formula, symmetry, system, method, remark, result
Ag3Cu7, Pmmm, "(110) surface, 8.1 Å film", r2SCAN meta-GGA, "doubtful: the cells may differ in a second way, such as a distortion that only some of them made, so their differences needn't come from the stated change", surface formation energy 1.34 J/m²
Sr2CaIr, Pnma, -, r²SCAN+rVV10, -, mean density of states in a window of roughly ±0.4 eV centred on E_F 0.530 states/eV per atom
In2Ga3P3S3, Pmm2, -, r2SCAN meta-GGA, -, Debye temperature from elastic constants 309.6 K
(11-20) TiNb3C3 surface, R3m, 7.7 Å film, DFT (PBEsol), -, workfunction 3.60 eV
Ba6SiGeO2, I-42m, -, LAK, doubtful: it includes the strain energy of another functional's geometry, mixing energy relative to Ba3GeO and Ba3SiO in the I4/mcm structure -0.203 meV/atom
SnGe7, R3, "substitutional In impurity at the Ge site (site 1 of 3), 1 in 28", DFT (PBEsol), -, substitution energy 0.26 eV
Hf2ZrPt2Se10, Cm, -, HSE06+D3, -, volumetric mass density 7.370 g/cc; average nearest-neighbor distance 2.573 angstrom; a-axis lattice constant 14.19 angstrom; unit-cell parameter b 3.720 angstrom; unit-cell edge length c 13.90 angstrom; lattice angle β of the conventional cell 90.11 degrees
Lu3TlC, Pm-3m, -, SG4, -, mean density of states in a window of roughly ±0.4 eV centred on E_F 0.246 states/eV per atom
Zn3S2Se, P3m1, -, DFT (PBEsol), -, a-axis lattice constant 3.856 angstrom; unit-cell edge length c 9.454 angstrom
Ti5Si3, P63/mcm, "Bi substituting for Ti (8-fold site), 1 in 30", DFT-LDA, -, mean density of states in a window of roughly ±0.4 eV centred on E_F 0.788 states/eV per atom
molybdenum diphosphide (MoP2), Cmc2_1, "substitutional Br impurity at the P site (4-fold site), 1 in 24", r2SCAN meta-GGA, -, mean density of states in a window of roughly ±0.4 eV centred on E_F 0.202 states/eV per atom
Ca3Pd2, P4/mbm, "neutral Ca monovacancy (6-fold site), 30-atom cell", r2SCAN meta-GGA, -, mean density of states in a window of roughly ±0.4 eV centred on E_F 0.447 states/eV per atom
(010) Y2CuAl3 surface, Cm, 11.1 Å film, DFT (PBEsol), -, workfunction 3.88 eV
(010) Co4Al5Si surface, C2/m, 4.0 Å film, DFT (PBEsol), -, workfunction 4.62 eV
B4PAs2Sb, R3m, -, DFT (PBEsol), -, average volume per atom 14.1 A^3/atom
Al2YBiO6, Cm, -, SevenNet-0 (machine-learned potential), -, arithmetic mean of the Voigt and Reuss shear moduli 39.59 GPa; VRH-averaged elastic modulus E 105.5 GPa; maximum zone-centre phonon frequency ω_max of the modelled cell 636.8 cm⁻¹; Hill-averaged Poisson ratio 0.333; longitudinal wave velocity of the polycrystalline aggregate 5.059 km/s; aggregate shear-wave velocity V_S 2.531 km/s
HfPdSi, P21/m, "(010) surface, 3.9 Å film", DFT (PBEsol), -, ionisation energy 4.45 eV
Co6Ge2Si, P-62m, -, r2SCAN meta-GGA, -, magnetic moment 0.78 Bohr magnetons per atom
bismuth disulfide (BiS2), C2/m, "substitutional Te impurity at the S site (site 4 of 4), 1 in 24", r²SCAN+D3(BJ), -, a-axis lattice constant 15.93 angstrom; unit-cell parameter b 4.040 angstrom; unit-cell edge length c 11.44 angstrom; mean distance between the dopant and the closest atom 2.409 angstrom; atomic volume change ΔΩ/Ω_0 1.886 %
Y2ZnIn, P4/mmm, "(110) surface, 12.7 Å film", DFT-LDA, -, mean density of states in a window of roughly ±0.2 eV centred on E_F 1.005 states/eV per atom
Rh2Zn4GeSi, P-6m2, "Pt substituting for Rh (next to 3 Ge and 8 Zn), 1 in 8", r2SCAN meta-GGA, -, a-axis lattice constant 4.099 angstrom; unit-cell edge length c 8.177 angstrom; mean distance between the dopant and its 11 nearest neighbours 2.683 angstrom; atomic volume change ΔΩ/Ω_0 0.500 %
SrMg4AgZn2, R-3m, "substitutional Au impurity at the Ag site, 1 in 4", MS-B86bl, doubtful: it includes the strain energy of another functional's geometry, substitution energy -0.98 eV
plutonium (Pu), Fddd, "(010)-oriented surface, 6.9 Å film", r2SCAN meta-GGA, -, workfunction 3.22 eV
Sc6ZnBi2, P-62m, "neutral Zn antisite on the Bi site, 27-atom cell", r2SCAN meta-GGA, -, average outward breathing displacement of the defect's nearest neighbours -0.086 angstrom; maximum host-atom displacement 0.119 angstrom